First-principles data

| Compound | Functional | Remark | Result |
|---|---|---|---|
| Hf(0001)/rhombohedral Ga₂O₃(0001) stack | r2SCAN+rVV10 with HSE06 band edges | this method failed a lab check: a barrier's change between two metals on one substrate | electron barrier 0.21 eV; hole barrier 4.42 eV |
| Mg(0001)/InSe(0001) (P6₃/mmc) stack | r2SCAN+rVV10 with HSE06 band edges | this method failed a lab check: a barrier's change between two metals on one substrate | electron barrier -0.32 eV; hole barrier 1.44 eV |
| Pm-3m LaZn(100) on Cmcm La3TaO7(001) | r2SCAN+rVV10 with HSE06 band edges | this method failed a lab check: a barrier's change between two metals on one substrate | electron barrier 0.64 eV; hole barrier 4.29 eV |
| V₃Sb(110)/La₂SiO₅(100) stack | r2SCAN+rVV10 with HSE06 band edges | this method failed a lab check: a barrier's change between two metals on one substrate | electron barrier 1.43 eV; hole barrier 4.81 eV |
| ScGe(010)/LaP(100) stack | r2SCAN+rVV10 with HSE06 band edges | this method failed a lab check: a barrier's change between two metals on one substrate | electron barrier -0.45 eV; hole barrier 0.52 eV |
| ScPd₂Ga–SiGe(110) interface | r2SCAN with HSE06 band edges | this method failed its lab check | electron barrier 0.54 eV; hole barrier 0.50 eV |
| Re(0001)–CaZrO₃(001) interface | r2SCAN+rVV10 with HSE06 band edges | - | electron barrier 1.62 eV |
| PdCoO₂(0001)/CaSb₂O₆(112̄0) stack | r2SCAN+rVV10 with HSE06 band edges | this method failed a lab check: a barrier's change between two metals on one substrate | electron barrier 2.11 eV; hole barrier 2.70 eV |